Computed values

compound & case & method & remark & result \\
\hline
a-InGaZnO (In:Ga:Zn = 5:1:3) & Zn atom (neighbours O at 2.06, 2.07, 2.10 and 2.22 Å; H at 1.72 Å; nearest metal Zn at 3.02 Å; 1.72 Å from the defect) at interstitial H (charge -1; as H on metal; nearest metals Zn at 1.7 Å, In at 2.0 Å, In at 3.0 Å, Zn at 3.1 Å and In at 3.5 Å) & HSE06 ΔSCF on r2SCAN geometries & not checked against measurements; a learned potential made the glass; usually not the lowest form at this charge; without the cell's charged background, about 0.2 eV higher per unit of positive charge & Zn 2p XPS binding energy shift vs. the mean over Zn atoms in the defect-free film -0.34 eV \\
α-cristobalite SiO2(101) with 4.9 single silanols per nm² & Si atom (in C3H7Cl2Si; bonded to C and 2 Cl, and to O of the surface) of the adsorbed product of the step O-H* + Si(nPr)Cl3 → O-Si(nPr)Cl2* + HCl, coverage 0.61 per nm² & PBEsol ΔSCF on r2SCAN+rVV10 geometries & not checked against measurements; the product may have lower forms & core-level Si 2p3/2 binding-energy shift (relative to Si bonded to C and 3 Cl in gaseous Si(nPr)Cl3) -0.44 eV \\
baddeleyite (zirconia) & W dopant on a Zr site, charge +2, atom: O with 1 W at 1.87 Å and 2 Zr at 2.23 to 2.29 Å, 1.9 Å from the defect & PBEsol ΔSCF on r2SCAN geometries & such values missed their lab check & O 1s binding energy shift with respect to the corresponding site in the pristine bulk 1.23 eV; O 1s core-level shift with respect to the site-averaged pristine bulk value 1.01 eV \\
amorphous Ga$_{2}$O$_{3}$ & O atom (bonded to 3 Ga at 1.83 to 1.98 Å), defect-free quenched configuration #2 & r2SCAN with semicore states & such values missed their lab check; a learned potential made the glass & ¹⁷O NMR quadrupolar coupling parameter C_Q 5.22 MHz \\